- AlMe3 adsorbed on α-cristobalite SiO2(101) with 4.9 F per nm², coverage 0.61 per nm², intact: RPBE-D3//r2SCAN+rVV10 (remark: not checked against measurements; counts from the monomer, though the vapour can be largely dimers) adsorption energy (negative if bound) -0.38 eV